## otherwise H-terminated Si(110), band of the Si-H stretch of SiH bonded to three Si (2 modes per cell) beside the reacting site before the step BH3(g) → BH2* + H* (at two bonded surface atoms (bare Si and bare Si)), cell covering 1.3 square nanometres
r2SCAN+rVV10 results
harmonic wavenumber of the band's lowest mode: 2132 cm-1
harmonic wavenumber of the band's highest mode: 2141 cm-1

## (101) surface of α-cristobalite SiO2 with 4.9 Q³ silanols/nm², band of the Si-O stretch of OH bonded to Si (mixed with the motion of the slab's own bonds; bend of OH bonded to Si; the higher in wavenumber of 2 such; 7 modes per cell) at the reacting site before the step Zr-O-H* + HfCl4 → Zr-O-HfCl3* + HCl (earlier: ZrCl4 binds at O-H and loses Cl as HCl, then H2O replaces the grafted group's Cl with OH, releasing HCl (three times)), cell covering 1.6 square nanometres
r2SCAN+rVV10 results
remark: such values missed their lab check in r2SCAN+rVV10
harmonic wavenumber of the band's lowest mode: 914 cm-1
harmonic wavenumber of the band's highest mode: 1011 cm-1
harmonic wavenumber (as seen by a field normal to the surface): 941 cm-1
harmonic wavenumber (as seen by a field parallel to the surface): 956 cm-1

## Ir(111) with no preadsorbed species, band of the C-H stretch of CH3 bonded to N (the higher in wavenumber of 2 such; 2 modes per cell) at the reacting site before the step SiMe3* → SiMe2* + Me* (earlier: SiMe3(NMe2) dissociates at its bond to NMe2), cell covering 1.0 square nanometres
r2SCAN+rVV10 results
remark: such values missed their lab check in r2SCAN+rVV10
harmonic wavenumber of the band's lowest mode: 3006 cm-1
harmonic wavenumber of the band's highest mode: 3012 cm-1

## TiN(111) with a full next-N-site layer of O, one in three of them bearing H, band of the bend of OH bonded to three Ti (the lower in wavenumber of 2 such; 5 modes per cell), cell covering 0.9 square nanometres
r2SCAN+rVV10 results
remark: such values missed their lab check in r2SCAN+rVV10; an idealized termination
harmonic wavenumber of the band's lowest mode: 620 cm-1
harmonic wavenumber of the band's highest mode: 627 cm-1

## Al(111) with no preadsorbed species, band of the antisymmetric deformation of CH3 bonded to Si (mixed with the umbrella of CH3 bonded to N; 7 modes per cell) at the reacting site before the step SiMe3* → SiMe2* + Me* (earlier: SiMe3(NMe2) dissociates at its bond to NMe2), cell covering 1.1 square nanometres
r2SCAN+rVV10 results
remark: such values missed their lab check in r2SCAN+rVV10
harmonic wavenumber of the band's lowest mode: 1426 cm-1
harmonic wavenumber of the band's highest mode: 1452 cm-1

## Cu(100) with no preadsorbed species, band of the rock of CH3 bonded to Si (the lower in wavenumber of 2 such; 3 modes per cell) at the reacting site after the step SiMe3(NMe2) → SiMe3* + NMe2*, cell covering 1.0 square nanometres
r2SCAN+rVV10 results
remark: such values missed their lab check in r2SCAN+rVV10; the product may have lower forms
harmonic wavenumber of the band's lowest mode: 681 cm-1
harmonic wavenumber of the band's highest mode: 715 cm-1

## GaAs(110) with OH and H coadsorbed one per site on all first-layer Ga and As atoms respectively, band of the Ga-O stretch of OH bonded to Ga (4 modes per cell) at the reacting site before the step O-H* + SiMe3(NMe2) → O-SiMe3* + HNMe2, cell covering 1.4 square nanometres
r2SCAN+rVV10 results
harmonic wavenumber of the band's lowest mode: 618 cm-1
harmonic wavenumber of the band's highest mode: 630 cm-1

## NH2/NH-terminated β-Si3N4(0001) (6.0 NH2 nm⁻², 6.0 NH nm⁻²), band of the bend of CH bonded to two C and Ru (mixed with the C-C stretch of CH bonded to two C and Ru; the 3rd highest in wavenumber of 4 such; 3 modes per cell) at the reacting site after the step N-H* + Ru(EtCp)(dmpd) → N-Ru(EtCp)* + Hdmpd (dmpd = 2,4-dimethylpentadienyl), cell covering 1.5 square nanometres
r2SCAN+rVV10 results
remark: such values missed their lab check in r2SCAN+rVV10; the product may have lower forms
harmonic wavenumber of the band's lowest mode: 1020 cm-1
harmonic wavenumber of the band's highest mode: 1061 cm-1